r²SCAN+rVV10 with HSE06 band edges run on R-3m Bi2Te2Se(0001) on Fm-3m MgSe(100) (remark: this method missed its lab check) finished: valence band lineup (film measured from the substrate) = -0.16 eV, conduction band lineup (film measured from the substrate) = -2.46 eV
r²SCAN+rVV10 with HSE06 band edges run on ZnGa2O4(100)/MgSe(100) heterointerface (remark: this method missed its lab check) finished: valence band lineup (film measured from the substrate) = -2.65 eV, conduction band lineup (film measured from the substrate) = -0.77 eV
r²SCAN+rVV10 with HSE06 band edges run on Bi2Te3(0001)/AgInTe2(110) heterointerface finished: valence band lineup (film measured from the substrate) = -0.05 eV, conduction band lineup (film measured from the substrate) = -0.77 eV
r²SCAN+rVV10 with HSE06 band edges run on Ag5SbS4(010)/Bi2Te3(0001) heterointerface finished: valence band lineup (film measured from the substrate) = -0.73 eV, conduction band lineup (film measured from the substrate) = 0.67 eV